formula	space group	theory	remark	result	experimental value
magnesium gallium oxide	R3m, No. 160	GGA-PBEsol	-	average ε_∞ 3.912; mean long-wavelength refractive index 1.978; extraordinary minus ordinary refractive index -0.039	MgGa2O4 (spinel, Fd-3m): refractive index 1.869 (single crystal, at 800 nm, ellipsometry)
lanarkite (Pb2SO5)	-	r²SCAN	-	average ε_∞ 3.808; mean long-wavelength refractive index 1.951	refractive index 1.99 (lanarkite, at 589 nm, single tabulated index)
SnGe2Si3N8	Cc, No. 9	GGA-PBEsol	-	average ε_∞ 4.898; mean long-wavelength refractive index 2.213	-
Zn3Sb2O6	P2_1/c, No. 14	GGA-PBEsol	-	average ε_∞ 4.200; mean long-wavelength refractive index 2.049	-
Li2AgNaRb4Te4	I-42m, No. 121	GGA-PBEsol	-	average ε_∞ 5.004; mean long-wavelength refractive index 2.237	-
Pb4TeSO10	Cm	GGA-PBEsol	-	average ε_∞ 4.627; mean long-wavelength refractive index 2.151	-
AlGa3P2Sb2	Pmm2, No. 25	r²SCAN+D3(BJ)	doubtful	average ε_∞ 11.33; mean long-wavelength refractive index 3.366	-
Al3Zn2MgSb3Te3	Cm, No. 8	GGA-PBEsol	-	average ε_∞ 9.883; mean long-wavelength refractive index 3.144	-